Calculated properties

BaZnW2Te6 (P-1); DFT-r2SCAN; E_f: -0.54 eV per atom